Ta4SnC2 (space group Cmcm) was studied in linear response in r2SCAN, where its electron-phonon coupling constant λ (r2SCAN) equals 0.65.
Sc4ZrN5 (space group I4/m, no. 87) was studied in linear response in r2SCAN, where its electron-phonon coupling constant λ (r2SCAN) equals 0.26.